{"compound": "In0.3125Al0.6875As0.3125P0.375Sb0.3125/InP, coherently strained to (001)-oriented InP", "method": "HSE06+SOC", "remark": "the electron barrier from the first layer into the second and hole barrier from the first layer into the second missed their lab checks", "electron barrier from the first layer into the second [eV]": -0.618}